Calculated properties

## nonpolar orthorhombic Pbcn HfO2 co-doped with 12.5% Gd on the cation sublattice and 6.25% F on the anion sublattice, cell and ions relaxed to zero stress, single Hf28Gd4O60F4 SQS cell
r²SCAN+rVV10 results
remark: not checked against measurements
ΔE relative to the polar Pca2_1 phase: 62.6 meV per formula unit

## strontium-doped Hf0.75Zr0.25O2, monoclinic P21/c polymorph, 3.12% cation-site substitution, 1.56% of O sites vacant as compensation, cell and ions relaxed to zero stress, single Hf23Zr8SrO63 SQS cell
r²SCAN results
remark: not checked against measurements
ΔE relative to the polar Pca2_1 phase: -44.7 meV per formula unit

## nonpolar orthorhombic Pbcn polymorph of HfO2 at cation fractions of 3.12% Si and 3.12% Sn, cell and ions relaxed to zero stress, single Hf30SiSnO64 SQS cell
r²SCAN results
remark: not checked against measurements
ΔE relative to the polar Pca2_1 phase: -5.5 meV per formula unit

## antipolar Pbca phase of Hf0.75Zr0.25O2 with Ga substituted on 12.5% of the cation sites and 3.12% of the O sites vacant for charge compensation, cell and ions relaxed to zero stress, single Hf21Zr7Ga4O62 SQS cell
r²SCAN+rVV10 results
remark: not checked against measurements
ΔE relative to the polar Pca2_1 phase: 13.7 meV per formula unit